DFT results

PBEsol gives the B step (close-packed, with a triangular microfacet) on the (111) surface of Co (space group Fm-3m) (unreconstructed, one layer high, from the vicinal (221) surface with terraces 7.1 Å wide, for the Co atom with 7 neighbours within 2.94 Å) a z − z_bulk (z along the outward normal of the vicinal surface) of -0.11 Å, an average bond length change relative to bulk of -2.1 %, an occupied d-band center relative to the Fermi level of -2.00 eV and a magnetic moment on the atom of 1.79 Bohr magnetons.
r2SCAN predicts that the (100) surface of Ga2O3 (space group C2/m) (β-gallia-type structure, axes b < c < a, β = 104°, 17.9 Å slab, relaxed in the 1×1 cell, cut between atomic planes 1.83 Å apart, with O outermost on both sides, for the O atom 0.02 Å below the outermost atom) has a z − z_bulk (z along the outward surface normal) of 0.06 Å, an in-plane displacement from the bulk position of 0.03 Å, a Bader charge of -1.28 e and a d_min(O-Ga) of 1.87 Å.
r2SCAN gives the (111) face of tungsten disilicide (WSi2) (space group I4/mmm, #139) (C11b structure, 16.3 Å slab, Si-terminated on both sides, cleaved at the 0.37 Å interlayer spacing, relaxed in a 1×1 cell, W atom 0.67 Å below the topmost atom) a z − z_bulk (z along the outward surface normal) of -0.11 Å, an in-plane displacement from the bulk position of 0.05 Å, a Bader charge of 0.16 e and a d_min(W-Si) of 2.447 Å.
PBEsol predicts that a kink in the {100}-microfaceted close-packed step (A step) on the (111) surface of aluminum (Al) (space group Fm-3m, #225) (non-reconstructed (9 7 13) vicinal model, 7.1 Å between kinks, 9.5 Å terraces, Al site with CN = 11 for r_cut = 3.41 Å) has a z − z_bulk (z along the outward normal of the vicinal surface) of 0.05 Å and an average bond length change relative to bulk of 0.2 %.
PBEsol gives a kink in the [1-11]-oriented step on the (110) surface of ruthenium aluminide (RuAl) (space group Pm-3m, #221) (unreconstructed vicinal (6 5 -2) surface, kink spacing 8.6 Å, terrace width 8.0 Å, kink with 0.5 extra Al atoms relative to bulk and terraces, Ru atom with 11 neighbours within 3.09 Å) a z − z_bulk (z along the outward normal of the vicinal surface) of 0.07 Å, an average bond length change relative to bulk of 0.2 % and an occupied d-band center relative to the Fermi level of -1.97 eV.
r2SCAN gives the (0001) surface of PtCoO2 (space group R-3m) (delafossite structure, 17.8 Å slab, relaxed in the 1×1 cell, cut between atomic planes 2.00 Å apart, with O outermost on one side and Pt on the other, on the side cut with O outermost, for the Co atom 0.88 Å below the outermost atom) (remark: r2SCAN probably overstates the clean faces' magnetism) a z − z_bulk (z along the outward surface normal) of 0.04 Å, an in-plane displacement from the bulk position of 0.01 Å, a Bader charge of 1.52 e, a d_min(Co-O) of 1.853 Å and a magnetic moment on the atom of 0.24 Bohr magnetons.
r2SCAN gives the (100) Cu3Pt surface (space group Pm-3m, #221) (L12, 18.4 Å thick slab, 1×1 relaxation cell, interplanar spacing at the cut 1.84 Å, Cu+Pt-terminated on one side and Cu-terminated on the other, Cu site on the Cu+Pt-terminated side, 0.01 Å beneath the topmost atom) a z − z_bulk (z along the outward surface normal) of -0.03 Å, an in-plane displacement from the bulk position of 0.00 Å, a Bader charge of 0.24 e and a minimum Cu-Cu distance of 2.57 Å.
r2SCAN predicts that the (110) surface of CdS (space group F-43m) (18.7 Å slab, relaxed in the 1×1 cell, cut between atomic planes 2.08 Å apart, with Cd and S outermost on both sides, for the outermost S atom) has a z − z_bulk (z along the outward surface normal) of 0.14 Å, an in-plane displacement from the bulk position of 0.11 Å, a Bader charge of -0.84 e and a d_min(S-Cd) of 2.461 Å.
r2SCAN gives the (111) face of zinc selenide (ZnSe) (space group F-43m, #216) (Se atom 0.54 Å below the topmost atom on the Zn-terminated face of a relaxed 19.6 Å thick (1×1) slab, opposite face Se-terminated, cleaved between planes 2.45 Å apart) (remark: may depend on the slab's thickness) a z − z_bulk (z along the outward surface normal) of 0.14 Å, an in-plane displacement from the bulk position of 0.00 Å, a Bader charge of -0.79 e and a d_min(Se-Zn) of 2.377 Å.
r2SCAN predicts that the (111) Ir3Ta surface (space group Pm-3m, #221) (L12 structure, 15.7 Å slab, relaxed in the 1×1 cell, cut between atomic planes 2.25 Å apart, with Ir and Ta outermost on both sides, for the outermost Ir atom) has a z − z_bulk (z along the outward surface normal) of -0.06 Å, an in-plane displacement from the bulk position of 0.03 Å, a Bader charge of -0.60 e and a d_min(Ir-Ta) of 2.627 Å.
PBEsol predicts that the B step (close-packed, with a triangular microfacet) on the Ti-ended (111) surface of TiN (space group Fm-3m) (unreconstructed, one layer high, from the vicinal (221) surface with terraces 8.6 Å wide, second lowest-energy edge termination in PBEsol at midway chemical potentials, whose least coordinated atom is Ti with 2 neighbours, with 0.33 fewer N atoms per period than the crystal and its terraces would have, mean over the Ti atoms with 3 neighbours within 2.53 Å) has a z − z_bulk (z along the outward normal of the vicinal surface) of -0.06 Å, an average bond length change relative to bulk of -3.1 % and an occupied d-band center relative to the Fermi level of -2.42 eV.
r2SCAN predicts that the (100) surface of Rh2Si (space group Pnma) (Co2Si-type structure, axes b < a < c, 16.4 Å slab, relaxed in the 1×1 cell, cut between atomic planes 0.72 Å apart, with Rh outermost on both sides, on one of the slab's two faces, for the Rh atom 1.67 Å below the outermost atom) has a z − z_bulk (z along the outward surface normal) of 0.01 Å, an in-plane displacement from the bulk position of 0.03 Å, a Bader charge of -0.48 e and a d_min(Rh-Si) of 2.41 Å.
r2SCAN gives the (110) face of STO (SrTiO3) (space group Pm-3m, #221) (cubic perovskite structure, 16.6 Å slab, relaxed in the 1×1 cell, a cut that shares one atomic plane's atoms between the two sides, with O outermost on both sides, for the Sr atom 1.04 Å below the outermost atom) (remark: in r2SCAN the structure is unstable, or nearly so, even before it's strained; may depend on the slab's thickness) a z − z_bulk (z along the outward surface normal) of 0.01 Å, an in-plane displacement from the bulk position of 0.03 Å, a Bader charge of 1.62 e and a d_min(Sr-O) of 2.506 Å.
r2SCAN predicts that the (100) surface of Ni3Si (space group Pm-3m) (L12 structure, 17.3 Å slab, relaxed in the 1×1 cell, cut between atomic planes 1.73 Å apart, with Ni and Si outermost on one side and Ni on the other, on the side cut with Ni and Si outermost, for the outermost Ni atom) (remark: r2SCAN probably overstates the clean faces' magnetism) has a z − z_bulk (z along the outward surface normal) of 0.08 Å, an in-plane displacement from the bulk position of 0.00 Å, a Bader charge of -0.03 e, a d_min(Ni-Si) of 2.457 Å and a magnetic moment on the atom of 0.00 Bohr magnetons.
r2SCAN predicts that the (111) surface of HfC (space group Fm-3m) (16.1 Å slab, relaxed in the 1×1 cell, cut between atomic planes 1.34 Å apart, with Hf outermost on one side and C on the other, on the side cut with C outermost, for the Hf atom 0.67 Å below the outermost atom) (remark: r2SCAN probably overstates the clean faces' magnetism; may depend on the slab's thickness) has a z − z_bulk (z along the outward surface normal) of -0.09 Å, an in-plane displacement from the bulk position of 0.00 Å, a Bader charge of 1.92 e, a d_min(Hf-C) of 2.009 Å and a magnetic moment on the atom of 0.01 Bohr magnetons.
r2SCAN predicts that the (111) IrAl surface (space group Pm-3m, #221) (Al atom 0.57 Å below the topmost atom on the Ir-terminated side of a relaxed 15.5 Å thick (1×1) slab, other side Al-terminated, cleaved between planes 0.86 Å apart) (remark: r2SCAN probably overstates the clean faces' magnetism) has a z − z_bulk (z along the outward surface normal) of 0.07 Å, an in-plane displacement from the bulk position of 0.00 Å, a Bader charge of 1.99 e and a d_min(Al-Ir) of 2.508 Å.
r2SCAN predicts that the (001) face of copper dialuminide (CuAl2) (space group I4/mcm, #140) (C16 structure, 16.8 Å slab, relaxed in the 1×1 cell, cut between atomic planes 1.20 Å apart, with Cu outermost on one side and Al on the other, on the side cut with Al outermost, for the Al atom 2.22 Å below the outermost atom) has a z − z_bulk (z along the outward surface normal) of -0.06 Å, an in-plane displacement from the bulk position of 0.01 Å, a Bader charge of 1.03 e and a d_min(Al-Cu) of 2.538 Å.